Calculated properties

Formula	Symmetry	Theory	Remark	Pugh's ductility index (B/G)	Longitudinal sound velocity [km s⁻¹]	Shear wave velocity [km s⁻¹]	Debye sound velocity vD [km s⁻¹]	Debye temperature (ΘD) [K]	Minimal lattice thermal conductivity (k_min) [W/mK]
Zr2MoGe6	C222, #21	r2SCAN	metallic, and in good metals electrons carry most of the heat	1.33	5.90	3.62	3.99	462	1.1
La2BiAs3	Imm2	r²SCAN+rVV10	-	1.84	4.05	2.27	2.53	245	0.51
Gd3CoAlS7	P63, #173	r2SCAN	-	1.81	4.66	2.63	2.93	317	0.73
ordered Ba3As0.5P1.5	R3, #146	r²SCAN+rVV10	-	3.23	3.23	1.51	1.70	147	0.29
C12H17NOZn	P-1, #2	r²SCAN+rVV10	-	2.03	3.46	1.89	2.10	304	0.95
HfZrRh	I4mm, #107	r2SCAN	metallic, and in good metals electrons carry most of the heat	2.57	4.55	2.30	2.58	288	0.72
Ag2FeSn3Se8	R-3m, #166	r2SCAN	-	2.97	3.80	1.83	2.06	209	0.48
Zr4GaC2P	P-6m2, #187	r2SCAN	metallic, and in good metals electrons carry most of the heat	1.47	6.85	4.09	4.53	530	1.3
Sc6PtAs2Se3	C2/m, #12	r2SCAN	metallic, and in good metals electrons carry most of the heat	1.82	5.12	2.88	3.21	349	0.81
BiSc2IrO8	Cmmm, #65	r2SCAN	-	2.17	6.44	3.44	3.84	497	1.4
Ta2BSe2	R-3m, #166	r²SCAN+rVV10	metallic, and in good metals electrons carry most of the heat	1.56	3.55	2.09	2.32	264	0.63
Zr3Ru	Immm, #71	r2SCAN	metallic, and in good metals electrons carry most of the heat	1.99	5.06	2.78	3.10	339	0.80